Task: estimate the r²SCAN+rVV10 result for a free-standing (112̄0)-cut membrane of corundum-structured Al₂O₃ (R3̄c) comprising 6 cationic layers (indexed on a 4.8 × 4.8 × 13.0 Å cell, with 1 × (O replaced by 2 Cl) on each face per 36 Å² cell) (remark: not checked against measurements).
Answer: Δd_1,2/d_bulk (cation layers counted from the surface, average of both surfaces) 5.2 %, Δd_2,3/d_bulk (cation layers counted from the surface, average of both surfaces) 0.2 % and Δd_3,4/d_bulk (cation layers counted from the surface, average of both surfaces) 0.0 %

Task: estimate the r²SCAN+rVV10 result for a free-standing (100) slab of nonpolar orthorhombic (Pbcn) Hf₀.₅Zr₀.₅O₂ with 6 cation layers (indexed on a 4.9 × 5.7 × 5.2 Å cell, Hf and Zr in alternate planes, with 1 × (O replaced by 2 F) on each face per 30 Å² cell) (remark: not checked against measurements).
Answer: Δd_1,2/d_bulk (cation layers counted from the surface, average of both surfaces) -0.1 %, Δd_2,3/d_bulk (cation layers counted from the surface, average of both surfaces) 0.2 % and Δd_3,4/d_bulk (cation layers counted from the surface, average of both surfaces) -0.2 %

Task: estimate the r²SCAN+rVV10 result for free-standing SnO₂ in the rutile structure (P42/mnm, (110) slab, thickness = 4 cation layers) (2×1 cell, with 1 × (O replaced by 2 F) on each face per 43 Å² cell) (remark: not checked against measurements).
Answer: Δd_1,2/d_bulk (cation layers counted from the surface, average of both surfaces) 0.5 % and Δd_2,3/d_bulk (cation layers counted from the surface, average of both surfaces) 0.0 %

Q: What does r²SCAN+rVV10 give for a freestanding (111)-oriented HfO₂ thin film 2 cation layers thick, cut from the ferroelectric orthorhombic Pca2_1 phase (polar axis c, 1×2 cell, with 1 × (O²⁻ added on the positive face and O²⁻ taken off on the negative face) per 90 Å² cell, faces named by its polarization as cut) (remark: not checked against measurements; the film left that phase as it relaxed, and what it became depends on the search)?
A: The percentage change from bulk in the separation of cation layers 1 and 2 (labelled from the positively polarised face) is 0.7 %.